First-principles data

At the DFT-LDA level, Zr2Ag3 in P4/nmm shows a density of states within about 0.2 eV of the Fermi level of 0.643 states/eV per atom.